Calculated properties

Within vdW-DF-cx, Pt4SSe4Te3 [Cm, no. 8] (+3.6% biaxial strain in the (001) plane) is found to have a density of states N(E) averaged over approximately EF ± 0.4 eV of 0.284 states/eV per atom. Within LDA+U, SrLaCuO4 [Cmmm] (-2.4% biaxial strain in the (001) plane) is found to have a density of states N(E) averaged over approximately EF ± 0.4 eV of 0.256 states/eV per atom. Within DFT-LDA, HfMn2 [P63/mmc, no. 194] is found to have a density of states N(E) averaged over approximately EF ± 0.4 eV of 1.287 states/eV per atom. Sr3Zr2NbO9 [P-3m1] (+0.75% uniaxial strain along [11-20]) was studied in DFT (PBE), where its density of states N(E) averaged over approximately EF ± 0.4 eV equals 0.200 states/eV per atom, its E(ε) − E(0) equals 0.467 meV/atom and its tension-positive uniaxial stress equals 1.367 GPa.